Simulation summary

crystal	space group	case	method	remark	result
tetragonal Hf-Cd compound HfCd	P4/nmm	structure optimized with r2SCAN	PBEsol	-	ballistic conductance per area (across the (001) plane) 0.410 ×10¹⁵ S/m²; ballistic conductance per area (across the (100) plane) 0.522 ×10¹⁵ S/m²; ballistic conductance per area (across the (110) plane) 0.564 ×10¹⁵ S/m²; ballistic conductance per area (across the (101) plane) 0.520 ×10¹⁵ S/m²; ballistic conductance per area (across the (111) plane) 0.568 ×10¹⁵ S/m²
β′-AgZn	Pm-3m	-	LAK	not checked against measurements	ballistic conductance per area (across the (001) plane) 0.908 ×10¹⁵ S/m²; ballistic conductance per area (across the (110) plane) 0.890 ×10¹⁵ S/m²; ballistic conductance per area (across the (111) plane) 0.945 ×10¹⁵ S/m²; ballistic conductance per area (mean over all planes) 0.913 ×10¹⁵ S/m²
Chevrel phase InMo6Se8	-	structure optimized with r2SCAN	r²SCAN + spin-orbit coupling	-	ballistic conductance per area (across the (0001) plane) 0.171 ×10¹⁵ S/m²; ballistic conductance per area (across the (10-10) plane) 0.160 ×10¹⁵ S/m²; ballistic conductance per area (across the (11-20) plane) 0.162 ×10¹⁵ S/m²; ballistic conductance per area (across the (10-11) plane) 0.164 ×10¹⁵ S/m²
ScOsGe	P-62m	r2SCAN structure	PBEsol	-	ballistic conductance per area (across the (0001) plane) 0.521 ×10¹⁵ S/m²; ballistic conductance per area (across the (10-10) plane) 0.0771 ×10¹⁵ S/m²; ballistic conductance per area (across the (11-20) plane) 0.0783 ×10¹⁵ S/m²; ballistic conductance per area (across the (10-11) plane) 0.453 ×10¹⁵ S/m²
Y3Rh3Ga8	Immm	r2SCAN structure, axes a < b < c	r2SCAN	-	ballistic conductance per area (across the (111) plane) 0.381 ×10¹⁵ S/m²
cubic titanium phosphide Ti4P3	I-43d	structure optimized with r2SCAN	LAK	-	ballistic conductance per area (across the (001) plane) 0.461 ×10¹⁵ S/m²; ballistic conductance per area (across the (110) plane) 0.450 ×10¹⁵ S/m²; ballistic conductance per area (across the (111) plane) 0.466 ×10¹⁵ S/m²
orthorhombic Al-Re compound Al6Re	Cmcm	geometry optimized at the r²SCAN level, axis convention b < a < c	PBEsol	-	ballistic conductance per area (across the (001) plane) 0.317 ×10¹⁵ S/m²; ballistic conductance per area (across the (100) plane) 0.187 ×10¹⁵ S/m²; ballistic conductance per area (across the (010) plane) 0.287 ×10¹⁵ S/m²; ballistic conductance per area (across the (110) plane) 0.241 ×10¹⁵ S/m²; ballistic conductance per area (across the (101) plane) 0.243 ×10¹⁵ S/m²; ballistic conductance per area (across the (011) plane) 0.283 ×10¹⁵ S/m²
LaPdSn	Pnma	r2SCAN structure, axes b < a < c	PBEsol	-	ballistic conductance per area (across the (001) plane) 0.308 ×10¹⁵ S/m²; ballistic conductance per area (across the (100) plane) 0.357 ×10¹⁵ S/m²; ballistic conductance per area (across the (010) plane) 0.438 ×10¹⁵ S/m²; ballistic conductance per area (across the (110) plane) 0.408 ×10¹⁵ S/m²; ballistic conductance per area (across the (101) plane) 0.349 ×10¹⁵ S/m²; ballistic conductance per area (across the (011) plane) 0.418 ×10¹⁵ S/m²
tetragonal CaNiGeH	P4/nmm	structure optimized with r2SCAN	PBEsol	-	ballistic conductance per area (across the (001) plane) 0.0838 ×10¹⁵ S/m²; ballistic conductance per area (across the (100) plane) 0.619 ×10¹⁵ S/m²; ballistic conductance per area (across the (110) plane) 0.596 ×10¹⁵ S/m²; ballistic conductance per area (across the (101) plane) 0.565 ×10¹⁵ S/m²; ballistic conductance per area (across the (111) plane) 0.570 ×10¹⁵ S/m²
B33 HfNi	Cmcm	r²SCAN meta-GGA geometry, axes labelled b, c, a from longest to shortest	r²SCAN + spin-orbit coupling	-	ballistic conductance per area (across the (111) plane) 0.557 ×10¹⁵ S/m²
MgAuGa	P-62m	r2SCAN structure	LAK	-	ballistic conductance per area (across the (0001) plane) 0.547 ×10¹⁵ S/m²; ballistic conductance per area (across the (10-10) plane) 0.477 ×10¹⁵ S/m²; ballistic conductance per area (across the (11-20) plane) 0.479 ×10¹⁵ S/m²; ballistic conductance per area (across the (10-11) plane) 0.569 ×10¹⁵ S/m²
YWC2	Pnma	r2SCAN structure, axes b < a < c	r²SCAN + spin-orbit coupling	-	ballistic conductance per area (across the (111) plane) 0.362 ×10¹⁵ S/m²
orthorhombic sodium iridium oxide NaIrO3	Cmcm	r²SCAN meta-GGA geometry, axes labelled b, c, a from longest to shortest	r²SCAN + spin-orbit coupling	-	ballistic conductance per area (across the (111) plane) 0.478 ×10¹⁵ S/m²
AlB2-type ScB2	P6/mmm	-	r²SCAN + spin-orbit coupling	not checked against measurements	ballistic conductance per area (across the (0001) plane) 0.642 ×10¹⁵ S/m²; ballistic conductance per area (across the (10-10) plane) 0.732 ×10¹⁵ S/m²; ballistic conductance per area (across the (11-20) plane) 0.728 ×10¹⁵ S/m²; ballistic conductance per area (across the (10-11) plane) 0.708 ×10¹⁵ S/m²; ballistic conductance per area (mean over all planes) 0.708 ×10¹⁵ S/m²
D019 Mg0.25Cd0.75	-	structure optimized with r2SCAN	r2SCAN	-	ballistic conductance per area (across the (0001) plane) 0.580 ×10¹⁵ S/m²; ballistic conductance per area (across the (10-10) plane) 0.572 ×10¹⁵ S/m²; ballistic conductance per area (across the (11-20) plane) 0.584 ×10¹⁵ S/m²; ballistic conductance per area (across the (10-11) plane) 0.597 ×10¹⁵ S/m²
rhombohedral La-Rh compound LaRh3	R-3m	structure optimized with r2SCAN	HSE06	-	ballistic conductance per area (across the (0001) plane) 0.535 ×10¹⁵ S/m²; ballistic conductance per area (across the (10-10) plane) 0.628 ×10¹⁵ S/m²; ballistic conductance per area (across the (11-20) plane) 0.646 ×10¹⁵ S/m²; ballistic conductance per area (across the (10-11) plane) 0.626 ×10¹⁵ S/m²
Zr3Cu4Ge2	P-62m	r2SCAN structure	HSE06	-	ballistic conductance per area (across the (0001) plane) 0.212 ×10¹⁵ S/m²; ballistic conductance per area (across the (10-10) plane) 0.216 ×10¹⁵ S/m²; ballistic conductance per area (across the (11-20) plane) 0.216 ×10¹⁵ S/m²; ballistic conductance per area (across the (10-11) plane) 0.226 ×10¹⁵ S/m²
L12 Cu3Au	Pm-3m	structure optimized with r2SCAN	LAK	-	ballistic conductance per area (across the (001) plane) 0.806 ×10¹⁵ S/m²; ballistic conductance per area (across the (110) plane) 0.860 ×10¹⁵ S/m²; ballistic conductance per area (across the (111) plane) 0.856 ×10¹⁵ S/m²
theta-CuGa2	P4/mmm	r2SCAN structure	PBEsol	-	ballistic conductance per area (across the (001) plane) 0.657 ×10¹⁵ S/m²; ballistic conductance per area (across the (100) plane) 0.799 ×10¹⁵ S/m²; ballistic conductance per area (across the (110) plane) 0.832 ×10¹⁵ S/m²; ballistic conductance per area (across the (101) plane) 0.780 ×10¹⁵ S/m²; ballistic conductance per area (across the (111) plane) 0.829 ×10¹⁵ S/m²
orthorhombic Na-Au-In compound NaAuIn2	Cmcm	r²SCAN meta-GGA geometry, axes labelled b, c, a from longest to shortest	HSE06	-	ballistic conductance per area (across the (111) plane) 0.430 ×10¹⁵ S/m²
orthorhombic niobium boride Nb2B3	Cmcm	-	r²SCAN + spin-orbit coupling	not checked against measurements	ballistic conductance per area (across the (001) plane) 0.805 ×10¹⁵ S/m²; ballistic conductance per area (across the (100) plane) 0.708 ×10¹⁵ S/m²; ballistic conductance per area (across the (010) plane) 0.558 ×10¹⁵ S/m²; ballistic conductance per area (across the (110) plane) 0.705 ×10¹⁵ S/m²; ballistic conductance per area (across the (101) plane) 0.729 ×10¹⁵ S/m²; ballistic conductance per area (across the (011) plane) 0.802 ×10¹⁵ S/m²
delafossite palladium cobaltate	R-3m	structure optimized with r2SCAN	HSE06	-	ballistic conductance per area (across the (0001) plane) 0.0328 ×10¹⁵ S/m²; ballistic conductance per area (across the (10-10) plane) 0.384 ×10¹⁵ S/m²; ballistic conductance per area (across the (11-20) plane) 0.414 ×10¹⁵ S/m²; ballistic conductance per area (across the (10-11) plane) 0.381 ×10¹⁵ S/m²
CuCo2S4	Fd-3m	r2SCAN structure	LAK	-	ballistic conductance per area (across the (001) plane) 0.367 ×10¹⁵ S/m²; ballistic conductance per area (across the (110) plane) 0.368 ×10¹⁵ S/m²; ballistic conductance per area (across the (111) plane) 0.369 ×10¹⁵ S/m²
orthorhombic molybdenum rhodium phosphide MoRhP	Pnma	geometry optimized at the r²SCAN level, axis convention b < a < c	r²SCAN + spin-orbit coupling	-	ballistic conductance per area (across the (001) plane) 0.189 ×10¹⁵ S/m²; ballistic conductance per area (across the (100) plane) 0.232 ×10¹⁵ S/m²; ballistic conductance per area (across the (010) plane) 0.364 ×10¹⁵ S/m²; ballistic conductance per area (across the (110) plane) 0.326 ×10¹⁵ S/m²; ballistic conductance per area (across the (101) plane) 0.223 ×10¹⁵ S/m²; ballistic conductance per area (across the (011) plane) 0.332 ×10¹⁵ S/m²
orthorhombic molybdenum nickel boride Mo3NiB3	Cmcm	r2SCAN-relaxed structure, a < b < c	r²SCAN + spin-orbit coupling	-	ballistic conductance per area (across the (001) plane) 0.465 ×10¹⁵ S/m²; ballistic conductance per area (across the (100) plane) 0.481 ×10¹⁵ S/m²; ballistic conductance per area (across the (010) plane) 0.515 ×10¹⁵ S/m²; ballistic conductance per area (across the (110) plane) 0.495 ×10¹⁵ S/m²; ballistic conductance per area (across the (101) plane) 0.482 ×10¹⁵ S/m²; ballistic conductance per area (across the (011) plane) 0.521 ×10¹⁵ S/m²
LaRhZn	Pnma	r2SCAN structure, axes b < a < c	r2SCAN	-	ballistic conductance per area (across the (001) plane) 0.244 ×10¹⁵ S/m²; ballistic conductance per area (across the (100) plane) 0.275 ×10¹⁵ S/m²; ballistic conductance per area (across the (010) plane) 0.392 ×10¹⁵ S/m²; ballistic conductance per area (across the (110) plane) 0.373 ×10¹⁵ S/m²; ballistic conductance per area (across the (101) plane) 0.275 ×10¹⁵ S/m²; ballistic conductance per area (across the (011) plane) 0.388 ×10¹⁵ S/m²
orthorhombic La-Sn compound La3Sn5	Cmcm	geometry optimized at the r²SCAN level, axis convention b < a < c	LAK	-	ballistic conductance per area (across the (111) plane) 0.273 ×10¹⁵ S/m²
cubic scandium iridium germanide Sc4Ir7Ge6	Im-3m	structure optimized with r2SCAN	LAK	-	ballistic conductance per area (across the (001) plane) 0.283 ×10¹⁵ S/m²; ballistic conductance per area (across the (110) plane) 0.304 ×10¹⁵ S/m²; ballistic conductance per area (across the (111) plane) 0.310 ×10¹⁵ S/m²
Mo2RuB2	Pnnm	r2SCAN structure, axes c < a < b	LAK	-	ballistic conductance per area (across the (001) plane) 0.787 ×10¹⁵ S/m²; ballistic conductance per area (across the (100) plane) 0.459 ×10¹⁵ S/m²; ballistic conductance per area (across the (010) plane) 0.658 ×10¹⁵ S/m²; ballistic conductance per area (across the (110) plane) 0.554 ×10¹⁵ S/m²; ballistic conductance per area (across the (101) plane) 0.736 ×10¹⁵ S/m²; ballistic conductance per area (across the (011) plane) 0.770 ×10¹⁵ S/m²
AuAl	P21/m	-	PBEsol	not checked against measurements	ballistic conductance per area (across the (111) plane) 0.541 ×10¹⁵ S/m²; ballistic conductance per area (mean over all planes) 0.551 ×10¹⁵ S/m²
hexagonal Na-Cd-Sn compound Na2CdSn	P63/mmc	structure optimized with r2SCAN	r2SCAN	its Fermi surface is small, so slight doping could change this greatly	ballistic conductance per area (across the (0001) plane) 0.0123 ×10¹⁵ S/m²; ballistic conductance per area (across the (10-10) plane) 0.0351 ×10¹⁵ S/m²; ballistic conductance per area (across the (11-20) plane) 0.0350 ×10¹⁵ S/m²; ballistic conductance per area (across the (10-11) plane) 0.0329 ×10¹⁵ S/m²
orthorhombic lanthanum nickel silicide LaNiSi2	Cmcm	r²SCAN geometry, c < a < b setting	LAK	-	ballistic conductance per area (across the (001) plane) 0.594 ×10¹⁵ S/m²; ballistic conductance per area (across the (100) plane) 0.494 ×10¹⁵ S/m²; ballistic conductance per area (across the (010) plane) 0.364 ×10¹⁵ S/m²; ballistic conductance per area (across the (110) plane) 0.491 ×10¹⁵ S/m²; ballistic conductance per area (across the (101) plane) 0.533 ×10¹⁵ S/m²; ballistic conductance per area (across the (011) plane) 0.585 ×10¹⁵ S/m²